Calculated properties

Calculations on SrPtTeO6 in P312 (-1.5% biaxial strain in the (0001) plane) with r2SCAN yield a volume of 14.0 Å³ per atom.